{"compound": "copper", "space_group": "#225", "system": "(111) cleavage with Ga replacing Cu atoms at the fracture plane, gallium sheet concentration 4.52/nm², equivalent to 1 in every 4 primitive planar cells, neutral supercell, to be split at an interlayer distance of 2.06 Å, Ga in the still intact crystal", "method": "DFT-r2SCAN", "remark": "estimated from the stress that remains", "expansion normal to the sheet [Å]": 0.04}
{"compound": "aluminum", "space_group": "#225", "system": "(111) cleavage through a layer of interstitial C, carbon sheet concentration 3.63/nm², equivalent to 1 in every 4 primitive planar cells, neutral supercell, to be split at an interlayer distance of 2.30 Å, C in the still intact crystal", "method": "DFT-r2SCAN", "remark": "estimated from the stress that remains", "expansion normal to the sheet [Å]": 0.19}